First-principles data

Crystal; Symmetry; Case; Functional; Remark; Result
RuAl; Pm-3m; in shear on (110) along [001], other stresses relaxed; DFT (r2SCAN); run without spin, though a magnetic state lies lower at the highest stress; "Ru-Al bond length (most elongated bond of this type) under a shear strain of 0% 2.582 Å; Ru-Al bond length (most elongated bond of this type) under a shear strain of 1.4% 2.599 Å; Ru-Al bond length (most elongated bond of this type) under a shear strain of 3.5% 2.628 Å; Ru-Al bond length (most elongated bond of this type) under a shear strain of 7% 2.680 Å; Ru-Al bond length (most elongated bond of this type) under a shear strain of 10.5% 2.737 Å; Ru-Al bond length (most elongated bond of this type) under a shear strain of 14% 2.799 Å"
gaseous Ti(MeCp)(OMe)3; -; -; PBE0-D3(BJ); -; "magnitude of the dipole moment 0.92 D; orbital energy of the HOMO -6.73 eV; calculated ΔE_HOMO-LUMO 6.04 eV; vibrational zero-point energy 623.2 kJ mol⁻¹; molar entropy under standard conditions of pressure, 298 K 553 J/(mol K); strongest infrared absorption peak, harmonic wavenumber 1194 cm-1"
amorphous HfO2 surface bearing 6.7 OH groups per nm²; -; "(cyclopentadienyl)tris(dimethylamido)hafnium adsorbed on a full inhibitor layer of butylphosphonic acid (bound by BuPO3H2 + OH* → PC4H10O3* + H2O; 3.3 per nm²), less one molecule per cell,, 1.19 nm² cell, gas at 10 Pa"; transition-state theory on rev-vdW-DF2//r²SCAN+rVV10; "not checked against measurements; one patch of a glass that a learned potential made; with estimated vibrations"; log10 θ_eq of the intact molecule at 250 °C, neglecting reactions -6.0
wurtzite GaN; P63mc; In on Ga's site next to a vacancy of N, net spin 0 μB at charge +3 and 1 μB at charge +2; DFT (r2SCAN); "one charge would lose its carrier to a band; from an extrapolated curve; such values missed their lab check"; "E_rel (q = +3, from the q = +2 geometry) 0.60 eV; dimensionless Huang–Rhys coupling constant S for the defect relaxing in charge state +3 from its charge +2 geometry 33"
three-step Ir(MeCp)(COD)/O3/H2 process for thermal ALD of Ir on Ir(211); -; doses: 10 Pa for 2 s then 100 Pa for 10 s then 100 Pa for 10 s, with 5 s purges, cod: 1,5-cyclooctadiene; a mean-field microkinetic model on r²SCAN+rVV10//rev-vdW-DF2 (worse than guessing on published processes); "this model missed its lab check; every site acts as a step edge in the model; the precursor already loosens a ligand as it lands; the model has no sink for the precursor's carbon, so any that stays limits growth; self-limited growth"; "net growth per cycle of iridium at a deposition temperature of 200 °C 1.2 atoms/nm²; net growth per cycle of iridium at a deposition temperature of 300 °C 1.7 atoms/nm²; net growth per cycle of iridium at a deposition temperature of 400 °C 1.4 atoms/nm²"
the reaction 2 Ru(chd)(CO)3(g) + Si3H8(g) → Ru2Si3(s) + 2 C6H6(g) + 6 CO(g) + 6 H2(g); -; chd: 1,3-cyclohexadiene; RPBE//rev-vdW-DF2; this method missed its lab check, putting depositions too far uphill; "E_elec(products) − E_elec(reactants) 1.14 eV; Δ_rG at 200 °C, p_i = 1 bar for every gas -6.37 eV; Δ_rG at 300 °C, p_i = 1 bar for every gas -7.74 eV; Δ_rG at 400 °C, p_i = 1 bar for every gas -9.10 eV"
gaseous AlH2(iBu); -; name: dihydrido(isobutyl)aluminium; r²SCAN-D4//ωB97X-D3(BJ); not checked against measurements; "adiabatic electron affinity 0.43 eV; vertical detachment energy of the anion 1.05 eV"
Mo(110) surface with a 1/2 ML (2×1) oxygen overlayer in threefold sites; -; reacted AlEt3 (split into C4H10Al (on O) and C2H5 (on Mo)), coverage 0.89 per nm²; r²SCAN on r²SCAN+rVV10 geometries; other products may be lower; work function (WF) of the surface with the adsorbed species 4.51 eV
the gas-phase protolysis TaBr5 + N2H4 → Ta(NH2NH)Br4 + HBr; -; -; r²SCAN-D4//ωB97X-D3(BJ); the same calculation in ωB97M-V missed its lab check on activation energies; relative enthalpy ΔH of the singlet TS in step 2 of 2 at 298 K (separated reactants as zero) -58.7 kJ mol⁻¹
silicon-I; -; substitutional niobium, charge -1, 2 unpaired electrons; hybrid DFT (HSE06); from a small supercell, whose images affect the defect strongly; "niobium–silicon distance for the 4 closest silicon neighbors 2.49 Å; stretching force constant between niobium and each of its 4 nearest silicon atoms 9.6 eV/Å²"
amorphous Ta2O5 surface bearing 4.7 OH groups per nm²; -; "HfCl4 adsorbed on a full inhibitor layer of aniline (bound by aniline + OH* → C6H6N* + H2O; 3.9 per nm²), less one molecule per cell,, 1.27 nm² cell"; ωB97M-V//r²SCAN+rVV10; "not checked against measurements; one patch of a glass that a learned potential made; the slab has a lower form"; molecular E_ads, negative for exothermic adsorption -1.31 eV
gas-phase dissociation BMe(NH3) → BMe + NH3; -; -; CCSD(T)//ωB97X-D3(BJ); not checked against measurements; dissociation energy at 0 K 0.27 eV
gaseous Te(NMe2); -; name: (dimethylamido)tellurium; ωB97M-V without VV10//ωB97X-D3(BJ); not checked against measurements; mean static electronic polarisability 12.3 Å^3
rutile TiO2 with 1 Ge for Ti in 8 formula units; -; (110) film clamped to the lattice of MoO2, space group Cm; DFT (LDA); "not checked against measurements; for one orientation of the dopants"; "strain energy relative to the unstrained cell 165.8 meV per formula unit; ⟨σ_∥⟩ (tension positive) -6.3 GPa; in-plane strain ε_∥ applied via the basal lattice parameter (> 0 for tension) 6.21 %; strain applied to the film plane via the c lattice parameter (tension positive) -5.42 %"
InGaZnO4 (amorphous, low density, 5.53 g/cm³); -; "O atom (bonded to 3 In and 1 Zn; 2.84 Å from the defect) at interstitial H (charge -1; as H on metal; nearest metals Zn at 1.7 Å, In at 1.9 Å, Zn at 2.9 Å, In at 2.9 Å and In at 3.4 Å)"; LAK on r²SCAN geometries; "such values missed their lab check; a learned potential made the glass; usually not the lowest form at this charge; the sign means little, as η is near 1"; NQCC C_Q for ¹⁷O 1.87 MHz
ψ-Au3In2; -; r2SCAN structure; HSE06 + Boltzmann transport with a constant relaxation time; "the same calculation in r2SCAN missed its lab check on Hall coefficients for a constant mean free path; the lattice has imaginary phonons at 295 K in one or more functionals"; "initial slope dρ_H/dB of the ordinary Hall resistivity for B ∥ a at 295 K (negative if electron-like) 1.08 ×10⁻¹⁰ m³/C; 295 K low-field ordinary Hall coefficient (B along c, electrons negative, holes positive) 1.18 ×10⁻¹⁰ m³/C; direction-averaged ordinary low-field Hall coefficient R_H at 295 K (negative for electrons) 1.12 ×10⁻¹⁰ m³/C"
amorphous SiO2 surface bearing 4.1 OH groups per nm²; -; reaction O-H* + butanal → O-(butanal·H)*, 1.45 nm² cell; r²SCAN+rVV10; "one patch of a glass that a learned potential made; the slab has a lower form"; Bader partial charge on the reacting C atom in the transition-state structure 0.90 e
Si2Cl6 adsorbed on an amorphous Al2O3 surface carrying 7.2 F per nm²; -; coverage 0.90 per nm², intact; ωB97M-V//r²SCAN+rVV10; "not checked against measurements; one small patch, and a learned potential made the glass; the surface is metastable, as it has a lower form"; E_ads (negative for stable adsorption) -0.86 eV
clean Co(0001) surface; -; "tetrakis(dimethylamido)hafnium adsorbed on a full inhibitor layer of bis(dimethylamino)dimethylsilane (bound by SiMe2(NMe2)2 → SiC6H17N2* + ½ H2; 0.7 per nm²), 1.47 nm² cell, gas at 10 Pa"; transition-state theory on rev-vdW-DF2//r²SCAN+rVV10; "not checked against measurements; the inhibitors move aside, over an unknown barrier; with estimated vibrations"; log10 θ_eq of the intact molecule at 250 °C, neglecting reactions -3.7
an adatom of Al on free-standing monolayer 1T-HfS2; -; -; hybrid DFT (HSE06); such sites, shapes and spins missed their lab check; "vertical distance of Al above the outermost atomic plane, charge +1 1.74 Å; Q_B(Al) at q = +1 0.96 e"
gas-phase electron-impact dissociative ionization GeCl2(OH) + e⁻ → Cl⁺ + GeCl(OH) + 2e⁻; -; -; r²SCAN-D4//ωB97X-D3(BJ); not checked against measurements; thermochemical threshold at 0 K 15.06 eV
the gas-phase ligand exchange WF6 + BH3 → WHF5 + BH2F; -; -; CCSD(T)//ωB97X-D3(BJ); "not checked against measurements; its basis overbinds saddles with such heavy atoms, so the barrier is probably too low"; relative enthalpy ΔH of the singlet TS in step 1 of 2 at 298 K (separated reactants as zero) 30.9 kJ mol⁻¹
the reaction Hf(NH2)Cl4* → HfCl4* + NH2* on Hf/N-terminated HfN(100); -; -; RPBE//rev-vdW-DF2; the program warned about an electronic state; E_TS − E_IS, with the adsorbed reactant as initial state 1.13 eV
gas-phase reaction CH3C(CH3)O → CH3CO + CH3; -; -; a collision-limit estimate on ωB97M-V//PBE0-D3(BJ) with Lindemann falloff; not checked against measurements; log k upper limit (base 10, k in s⁻¹) at 300 °C and 100 Pa N2 -13.4
amorphous In-Ga-Zn-O (In:Ga:Zn = 1:2:1); -; "O atom (bonded to 1 In and 2 Ga; 3.41 Å from the defect) at interstitial H (charge -1; as a hydroxyl; nearest metals Ga at 2.5 Å, Ga at 2.6 Å, Zn at 2.6 Å, In at 2.8 Å and Ga at 2.8 Å)"; LAK on r²SCAN geometries; "such values missed their lab check; a learned potential made the glass; it may ionize in a larger cell; metals trap two of the electrons, and in HSE06 such forms are almost never as stable as charge +1"; NQCC C_Q for ¹⁷O -3.81 MHz
zinc- and hafnium-codoped wurtzite AlN, with 8.33% and 8.33% of cation sites occupied, respectively; -; stress-free, one quasi-random Al40Zn4Hf4N48 cell; DFT (PBEsol); -; "static dielectric constant perpendicular to c at fixed strain 9.10; static relative permittivity ε_r along c at constant strain 12.20"
diffusion of the Si self-interstitial along the (011) twin boundary in MnP-type NiSi; -; -; RPBE; "not checked against measurements; the defect's lowest form includes an antisite, and might come apart"; "migration activation energy E_a,m parallel to [100] 0.74 eV; migration activation energy E_a,m parallel to [01-1] 0.74 eV; migration barrier along the easiest direction, referenced to bulk -0.31 eV; migration barrier in the easiest direction minus the bulk's, plus the segregation energy -0.72 eV"
a free-standing (010) film of 4 cation layers cut from polar orthorhombic (Pca21) Hf0.5Zr0.5O2; -; polar axis c, Hf and Zr in alternate planes, with 2 × (O replaced by 2 F) on each face per 27 Å² cell; r²SCAN+rVV10; "not checked against measurements; it may have no barrier to the lower form; only metastable; the k-mesh can miss a band edge"; "ionisation energy on the higher-vacuum-level side 9.86 eV; ionisation energy on the lower-vacuum-level side 7.76 eV; E_vac − E_CBM at the surface with the higher vacuum level 5.41 eV; χ (surface with lower E_vac) 3.32 eV; calculated energy band gap (counting any surface states) 4.44 eV"
H-covered Si(001)-2×1; -; "reaction SnH4(g) + H* → SnH3* + H2(g) (exchange with a surface group; the two bonds swap partners) at a surface Ge atom next to Si, 2.36 nm² cell"; RPBE//r²SCAN+rVV10; not checked against measurements; "transition-state energy relative to the adsorbed state 1.69 eV; E_TS relative to separated reactants 1.89 eV; activation energy of the reverse reaction starting from the adsorbed products 2.15 eV; overall energy barrier including desorption (largest rise from any state to a later one) 1.89 eV"
amorphous In-Ga-Zn-O (In:Ga:Zn = 2:3:1); -; "O atom (neighbours Ga at 1.88 Å (which has 4 O), Zn at 2.12 Å (4 O), In at 2.19 Å (5 O), In at 2.25 Å (4 O); 3.18 Å from the defect) at an O vacancy (charge +1; the missing O was bonded to 2 In and 1 Ga; nearest metals In at 2.3 Å, In at 2.4 Å, Ga at 2.9 Å, In at 3.0 Å and Zn at 3.4 Å)"; DFT (r2SCAN); "a learned potential made the glass; it may ionize in a larger cell; this form is never the stable one in HSE06"; "spin-up minus spin-down s-electron count in the atomic PAW sphere 0.011 electrons; l = 1 projected spin population in the atom's PAW augmentation sphere 0.051 electrons"
bare TiN(100); -; "F atom (in F5Mo; bonded to Mo, and to Ti of the surface; one of 4 alike) of the adsorbed product of the step MoF6 → MoF5* + F*, coverage 0.86 per nm²"; r²SCAN ΔSCF on r²SCAN+rVV10 geometries; "its lab check passed, but had no case like this; the program warned about the relaxation's electronic state; may be in another magnetic state; the product may have lower forms; may include a change of magnetic state"; F 1s core-electron binding energy (CEBE) from E_F on a scale anchored to one measured line 684.02 eV
tetragonal (P42/nmc) ZrO2 with Al on 3.12% of the cation sites and F on 1.56% of the anion sites; -; stress-free, one quasi-random Zr31AlO63F cell; r²SCAN+rVV10; not checked against measurements; mean high-frequency relative permittivity 5.02